Simulation summary

Q: What does PBEsol+SOC give for the (100) facet of YCoRuGe2 (No. 119) (4.0 Å thin film)?
A: The electronic density of states near the Fermi level (within about 0.2 eV) is 0.899 states/eV per atom and the maximum absolute local orbital moment is 0.059 μ_B.

Task: estimate the HSE06 result for substitutional Mn on the Ti site in ilmenite nickel titanate (Mn doping level: 12.5%) (remark: not the ground state).
Answer: computed maximum bandgap in the neighbourhood of the Fermi energy 3.540 eV, computed highest occupied to lowest unoccupied eigenvalue gap 3.540 eV, net spin magnetic moment per cell 19 μ_B and largest on-site spin moment 2.797 μ_B

Q: What does r2SCAN give for substitutional Ga on the Hg site in ordered Cd0.75Hg0.25Te (No. 38) (1 of 4 replaced) (remark: doubtful)?
A: The energy of substitution is 0.1 eV.

Task: estimate the TASK result for the (10-10) facet of calcium nitride (No. 167) (3.5 Å thin film).
Answer: VBM depth below vacuum 1.4 eV